Calculated properties

| formula | system | theory | remark | result |
|---|---|---|---|---|
| bare AlN (10-10) substrate | O atom (in CH3O; bonded to C, and to Al of the surface) of reacted MeOH (split into CH3O (on Al) and H (on N)), θ = 1.08 nm⁻² | r²SCAN ΔSCF on r²SCAN+rVV10 geometries | its lab check passed, but had no case like this; other products may be lower | core-level O 1s binding energy (from the vacuum level of the adsorbate-free surface, calibrated to one measured line) 535.44 eV |
| gaseous pivalic acid (tBuCOOH) | O atom (bonded to C), isolated, in vacuum | HSE06 ΔSCF on r²SCAN+rVV10 geometries | - | core-level O 1s binding energy (from the vacuum level, calibrated to one measured line) 537.84 eV; core-level O 1s binding-energy shift (relative to O bonded to 2 H in gaseous H2O) -2.06 eV |
| (101) face of alpha-cristobalite SiO2 carrying 4.9 hydroxyls per square nanometre as single silanols | O atom (bonded to C and Hf; accepting an H bond from O; one of 4 alike) of intact adsorbed Hf(OMe)4, θ = 0.61 nm⁻² | PBEsol ΔSCF on r²SCAN+rVV10 geometries | its lab check passed, but had no case like this | core-level O 1s binding energy (from the vacuum level of the adsorbate-free surface, calibrated to one measured line) 536.74 eV; core-level O 1s binding-energy shift (relative to the substrate's own line) -1.20 eV |
| a-Al2O3 (7.2 OH/nm²) | surface O atom (bonded to H and 2 Al; donating an H bond to O; 2.5 Å below the adsorbate-free surface's top heavy atom) beside intact adsorbed SiH2Cl2, θ = 0.90 nm⁻² | r²SCAN ΔSCF on r²SCAN+rVV10 geometries | its lab check passed, but had no case like this; one small patch, and a learned potential made the glass; the surface is metastable, as it has a lower form; a bond of the surface opens | core-level O 1s binding energy (from the vacuum level of the adsorbate-free surface, calibrated to one measured line) 537.97 eV; core-level O 1s binding-energy shift (relative to the substrate's own line) 1.94 eV; initial-state part of the O 1s shift (relative to the substrate's own line) 1.42 eV; final-state (screening) part of the O 1s shift (relative to the substrate's own line) 0.52 eV |